{"compound": "GdSCl", "space_group": "P4/nmm, tetragonal", "method": "PBEsol", "maximum local spin moment [Bohr magnetons]": 6.775}
{"compound": "Zr6O2N", "space_group": "P-31m, trigonal", "method": "OFR2", "calculated E_g [eV]": 0.0}
{"compound": "TaCu2", "space_group": "I4/mmm, tetragonal", "method": "PBEsol", "lowest zone-centre optic mode frequency (negative when imaginary) [cm⁻¹]": 141.3}
{"compound": "NaIrF6", "space_group": "R-3m, rhombohedral", "method": "PBEsol", "magnetic moment per atom [μ_B/atom]": 0.2}
{"compound": "Pd4Ag5", "space_group": "C2/m, monoclinic", "method": "PBEsol", "ΔE_f [eV per atom]": 0.0}
{"compound": "CrAl", "space_group": "Pm-3m, cubic", "method": "PBEsol+DMFT", "long-time d-shell moment in the paramagnet (maximum over sites) [Bohr magnetons]": 2.738, "maximum equal-time d-shell moment [Bohr magnetons]": 3.167}
{"compound": "ordered Ga0.4Sc0.6N", "space_group": "C2/m, monoclinic", "system": "biaxial ε_∥ = +2%, (010) plane", "method": "PET-OMat-S (machine-learned potential)", "strain energy E_s [meV per atom]": 9.499, "mean in-plane stress (negative in compression) [GPa]": 6.619}
{"compound": "Mg2PdAl", "space_group": "P63/mmc, hexagonal", "method": "PBEsol", "bulk elastic modulus [GPa]": 81}
{"compound": "SrCoCdGa2", "space_group": "P4/mmm, tetragonal", "system": "lattice parameters set to SrCoZnGa2 values", "method": "PBEsol", "spectral reflectance at 589 nm [%]": 53.29, "n(589 nm)": 4.241, "optical extinction coefficient at a wavelength of 589 nm": 2.974, "n(193 nm)": 1.071, "optical extinction coefficient at a wavelength of 193 nm": 2.003}
{"compound": "VGeO4", "space_group": "Pmmm, orthorhombic", "method": "r²SCAN", "V/N [Å3/atom]": 10}
{"compound": "Hf2TiVO8", "space_group": "Pmmm, orthorhombic", "method": "PBEsol", "spin polarisation in the vicinity of the Fermi level [%]": 95.18, "maximum local spin moment [Bohr magnetons]": 0.959, "ΔE relative to the Imm2 configuration [meV per atom]": 14.33}
{"compound": "SiGe4", "space_group": "R-3m", "method": "HSE06", "lattice constant a [angstrom]": 3.975, "cell length c [angstrom]": 48.65, "crystallographic density D_x [g/cm3]": 4.768, "mean nearest-neighbour (NN) spacing [angstrom]": 2.426, "shortest Si nearest-neighbour distance [angstrom]": 2.405, "distance from silicon to the furthest atom in its first coordination sphere [angstrom]": 2.405}
{"compound": "PbTi2RuO6", "space_group": "Fm-3m, cubic", "system": "at p = 8 GPa", "method": "WC", "near-Fermi-level density of states (DOS, window half-width ≈ 0.2 eV) [states/eV per atom]": 0.367, "spin polarisation in the vicinity of the Fermi level [%]": -100, "maximum local spin moment [Bohr magnetons]": 3.321}
{"compound": "Nb10Pb7", "space_group": "P-31m, trigonal", "system": "biaxial ε_∥ = -0.8%, (0001) plane", "method": "PBEsol", "V/N [Å3/atom]": 21}
{"compound": "Ba2Lu2O5", "space_group": "C2/m", "method": "HSE06", "calculated direct band gap [eV]": 4.760, "median of the optical transition energies [eV]": 10.12}
{"compound": "titanium(II) oxide", "space_group": "P-62m, hexagonal", "system": "biaxial ε_∥ = +0.75%, (0001) plane", "method": "PBEsol", "remark": "doubtful: the average over energy may be far from the value at the Fermi level itself, and can even change the other way", "near-Fermi-level density of states (DOS, window half-width ≈ 0.2 eV) [states/eV per atom]": 0.149}
{"compound": "C17H10N5O8Se4", "space_group": "P-1, triclinic", "system": "lattice parameters set to C17H10N5O8S4 values", "method": "HSE06+D3(BJ)", "remark": "doubtful: the cell isn't fully relaxed", "electron effective mass m* [m₀]": 5.65}
{"compound": "Ti6GaSi", "space_group": "P-6m2, hexagonal", "method": "r²SCAN", "calculated E_g [eV]": 0.0}
{"compound": "Ca2Pt2Al", "space_group": "Immm, orthorhombic", "system": "uniaxial strain ε = +1.5% along [001]", "method": "r2SCAN+rVV10", "near-Fermi-level density of states (DOS, window half-width ≈ 0.2 eV) [states/eV per atom]": 0.380}
{"compound": "ZnN6", "space_group": "C2", "system": "at 6 GPa", "method": "r²SCAN", "remark": "doubtful", "harmonic mean of the directional hole effective masses [m₀]": 1.435}
{"compound": "Sr4CuAg3Zn2", "space_group": "Cm, monoclinic", "system": "biaxial ε_∥ = -1%, (001) plane", "method": "PBEsol", "calculated E_g [eV]": 0.0}
{"compound": "tetrapotassium cadmium hexachloride", "space_group": "R-3c, rhombohedral", "method": "OFR2", "calculated direct band gap [eV]": 4.261}
{"compound": "ordered Li3As0.5Sb0.5", "space_group": "P-6m2, hexagonal", "method": "PET-OMat-S+D3(BJ) (machine-learned potential)", "remark": "without LO-TO splitting", "maximum zone-center phonon frequency (no LO-TO splitting) [cm⁻¹]": 490}
{"compound": "Al5InP2As4", "space_group": "P3m1, trigonal", "method": "DD-r2SCANH", "calculated E_g [eV]": 1.6}